Calculated properties

bare Ge(100), with buckled dimers (p(2×2)) versus amorphous SiO2 with 4.1 OH per nm², initial uptake of PCl3 with no inhibitor, precursor at 10 Pa
functional: transition-state theory on r2SCAN+rVV10 (no better than guessing on published processes)
remark: this method missed its lab check on sticking probabilities; first steps on ideal surfaces, not a film's selectivity; one patch of a glass that a learned potential made; the limits are for a further step that takes 1 s or no time; the slab has a lower form; this approach missed its lab check on selectivity; uptake on bare Ge may be too low
lower bound for the base-10 logarithm of the ratio of uptake rates on clean, unterminated Ge versus SiO2 at 500 °C: 7.2
lower bound for the base-10 logarithm of the ratio of uptake rates on clean, unterminated Ge versus SiO2 at 600 °C: 4.9
upper bound of log₁₀ of the uptake rate on bare germanium relative to SiO2 at 500 °C: 8.7
upper bound of log₁₀ of the uptake rate on bare germanium relative to SiO2 at 600 °C: 7.7